Computed values

We ran DFT (PBEsol) on trigonal Ni2Ga3 (P-3m1) (cell and coordinates from the r²SCAN meta-GGA) and found that its ballistic conductance per unit area across the (0001) plane is 0.476 ×10¹⁵ S/m², its ballistic conductance per unit area across the (10-10) plane is 0.626 ×10¹⁵ S/m², its ballistic conductance per unit area across the (11-20) plane is 0.613 ×10¹⁵ S/m² and its ballistic conductance per unit area across the (10-11) plane is 0.596 ×10¹⁵ S/m².
When tetragonal ZrTi2Ga4 (I4/mmm) (cell and coordinates from the r²SCAN meta-GGA) is calculated with HSE06 hybrid DFT, the ballistic conductance per unit area across the (001) plane is 0.740 ×10¹⁵ S/m², the ballistic conductance per unit area across the (100) plane is 0.446 ×10¹⁵ S/m², the ballistic conductance per unit area across the (110) plane is 0.422 ×10¹⁵ S/m², the ballistic conductance per unit area across the (101) plane is 0.616 ×10¹⁵ S/m² and the ballistic conductance per unit area across the (111) plane is 0.570 ×10¹⁵ S/m².
When tetragonal Hf4CuP (P4/mcc) (cell and coordinates from the r²SCAN meta-GGA) is calculated with r²SCAN + spin-orbit coupling, the ballistic conductance per unit area across the (001) plane is 0.465 ×10¹⁵ S/m², the ballistic conductance per unit area across the (100) plane is 0.356 ×10¹⁵ S/m², the ballistic conductance per unit area across the (110) plane is 0.368 ×10¹⁵ S/m², the ballistic conductance per unit area across the (101) plane is 0.446 ×10¹⁵ S/m² and the ballistic conductance per unit area across the (111) plane is 0.438 ×10¹⁵ S/m².
We ran HSE06 hybrid DFT on orthorhombic LuPdGa (Pnma) (r2SCAN-relaxed structure, b < a < c) and found that its ballistic conductance per unit area across the (111) plane is 0.557 ×10¹⁵ S/m².
When tetragonal Ni8Bi8SI (P4) (cell and coordinates from the r²SCAN meta-GGA) is calculated with LAK, the ballistic conductance per unit area across the (001) plane is 0.435 ×10¹⁵ S/m², the ballistic conductance per unit area across the (100) plane is 0.135 ×10¹⁵ S/m², the ballistic conductance per unit area across the (110) plane is 0.144 ×10¹⁵ S/m², the ballistic conductance per unit area across the (101) plane is 0.405 ×10¹⁵ S/m² and the ballistic conductance per unit area across the (111) plane is 0.381 ×10¹⁵ S/m².
When orthorhombic SrAu3In3 (Pmmn) (r2SCAN-relaxed structure, a < b < c) is calculated with HSE06 hybrid DFT, the ballistic conductance per unit area across the (111) plane is 0.447 ×10¹⁵ S/m².
We ran LAK on tetragonal Zr3Te (I-4) (cell and coordinates from the r²SCAN meta-GGA) and found that its ballistic conductance per unit area across the (001) plane is 0.135 ×10¹⁵ S/m², its ballistic conductance per unit area across the (100) plane is 0.179 ×10¹⁵ S/m², its ballistic conductance per unit area across the (110) plane is 0.182 ×10¹⁵ S/m², its ballistic conductance per unit area across the (101) plane is 0.149 ×10¹⁵ S/m² and its ballistic conductance per unit area across the (111) plane is 0.158 ×10¹⁵ S/m².
We ran RPBE on Ni2VAl (Fm-3m) (remark: not checked against measurements; the lattice has imaginary phonons at 295 K in one or more functionals) and found that its ballistic conductance per unit area across the (001) plane is 0.655 ×10¹⁵ S/m², its ballistic conductance per unit area across the (110) plane is 0.682 ×10¹⁵ S/m², its ballistic conductance per unit area across the (111) plane is 0.704 ×10¹⁵ S/m² and its direction-averaged specific Sharvin conductance is 0.683 ×10¹⁵ S/m².
We ran LAK on MoSi2-type Hf2Cu (cell and coordinates from the r²SCAN meta-GGA) and found that its ballistic conductance per unit area across the (001) plane is 0.337 ×10¹⁵ S/m², its ballistic conductance per unit area across the (100) plane is 0.448 ×10¹⁵ S/m², its ballistic conductance per unit area across the (110) plane is 0.438 ×10¹⁵ S/m², its ballistic conductance per unit area across the (101) plane is 0.438 ×10¹⁵ S/m² and its ballistic conductance per unit area across the (111) plane is 0.435 ×10¹⁵ S/m².
When tetragonal Ti2Ga3 (P4/m) (cell and coordinates from the r²SCAN meta-GGA) is calculated with r²SCAN + spin-orbit coupling, the ballistic conductance per unit area across the (001) plane is 0.394 ×10¹⁵ S/m², the ballistic conductance per unit area across the (100) plane is 0.506 ×10¹⁵ S/m², the ballistic conductance per unit area across the (110) plane is 0.507 ×10¹⁵ S/m², the ballistic conductance per unit area across the (101) plane is 0.454 ×10¹⁵ S/m² and the ballistic conductance per unit area across the (111) plane is 0.469 ×10¹⁵ S/m².
When orthorhombic barium monosilicide (BaSi) (Cmcm) (r2SCAN cell and atomic positions, with b > a > c) is calculated with HSE06 hybrid DFT, the ballistic conductance per unit area across the (001) plane is 0.123 ×10¹⁵ S/m², the ballistic conductance per unit area across the (100) plane is 0.0676 ×10¹⁵ S/m², the ballistic conductance per unit area across the (010) plane is 0.0477 ×10¹⁵ S/m², the ballistic conductance per unit area across the (110) plane is 0.0695 ×10¹⁵ S/m², the ballistic conductance per unit area across the (101) plane is 0.106 ×10¹⁵ S/m² and the ballistic conductance per unit area across the (011) plane is 0.118 ×10¹⁵ S/m².
When CsCl-type CaHg (Pm-3m) (cell and coordinates from the r²SCAN meta-GGA) is calculated with r²SCAN + spin-orbit coupling, the ballistic conductance per unit area across the (001) plane is 0.516 ×10¹⁵ S/m², the ballistic conductance per unit area across the (110) plane is 0.619 ×10¹⁵ S/m² and the ballistic conductance per unit area across the (111) plane is 0.684 ×10¹⁵ S/m².